Calculated properties

compound, system, functional, remark, result
Ti₃AlC(001)–amorphous HfO₂–Ti₃AlC(001) junction, "Al atom (bonded to 7 Ti at 2.64 to 2.84 Å, 1 Al at 2.83 Å and 1 Hf at 3.12 Å; bonded to the added Al; in the electrode's outer plane) at Al on Ti's site (in the electrode's outer plane) in a stack", PBEsol ΔSCF on r²SCAN geometries, atoms' shifts narrowly missed their lab check; one small model of the interface; the stack's own moments are left out; the frozen core made Al's shifts 12% off in test molecules, "ΔBE (Al 2p, same atom, with defect minus without) 0.09 eV; Al 2p ΔBE, initial-state part (with defect minus without, same atom) 0.09 eV; final-state (screening) contribution to the Al 2p binding energy shift relative to the same atom in the defect-free structure 0.00 eV"
amorphous In₃GaZn₂O₈ capped with amorphous Al₂O₃, Al atom (bonded to 4 O at 1.74 to 1.88 Å; 2.7 Å from the defect's centre; 5.0 Å into the amorphous Al2O3 from the interface) at an O vacancy with added N (charge +1; 5.2 Å into the amorphous Al2O3 from the interface) in a stack, HSE06 ΔSCF, atoms' shifts narrowly missed their lab check; one small model of the interface; includes a wider rearrangement of the stack; the frozen core made Al's shifts 12% off in test molecules, Al 2p binding energy shift relative to the average inside the defect-free amorphous Al₂O₃ 0.31 eV
Al1 N1, "hydrogen interstitial complexed with a carbon-on-nitrogen substitution, charge 0, atom: Al with 3 N at 1.89 to 1.90 Å and 1 C at 1.94 Å, 1.9 Å from the defect", HSE06 ΔSCF on r²SCAN geometries, "such values missed their lab check, which had only other elements", Al 2p BE shift vs. pristine crystal 0.11 eV
amorphous Al2O3 on amorphous SiO2, Al atom (bonded to 4 O at 1.70 to 1.85 Å; 4.4 Å from the defect's centre; 1.2 Å into the amorphous Al2O3 from the interface) at interstitial H (charge +1; 0.4 Å into the amorphous Al2O3 from the interface) in a stack, r²SCAN ΔSCF on HSE06 geometries, atoms' shifts narrowly missed their lab check; one small model of the interface; the frozen core made Al's shifts 12% off in test molecules, "ΔBE (Al 2p, same atom, with defect minus without) 0.42 eV"